Computed values

compound	space group	case	functional	remark	result
monoclinic HfO2	P21/c	defect pair of Zr substituting for Hf and Ta substituting for Hf (Zr_Hf–Ta_Hf), 0 charge state, S = 1/2, symmetry close to C1	PBEsol on HSE06 geometries	-	sum of Hf atomic spin populations 0.12 electrons; sum of O atomic spin populations 0.29 electrons; sum of Ta atomic spin populations 0.54 electrons; sum of Zr atomic spin populations 0.05 electrons
elementary step SiI3CH3* + * → SiI2CH3* + I* on Mo5Si3(110) with Si termination	-	-	optB88-vdW//rev-vdW-DF2	the same calculation in rev-vdW-DF2 missed its lab check; DFT didn't follow the whole path	activation barrier relative to the adsorbed reactant 0.13 eV; energy of the activated complex relative to the reactant in the gas phase -0.79 eV